DFT results

Formula	Symmetry	Method	Remark	Net moment [μB per atom]
ZnMnTi2O6	R3	r²SCAN+U	-	0.00
BiCa2CrO6	No. 36	r²SCAN+rVV10	the magnetic order is undecided	0.10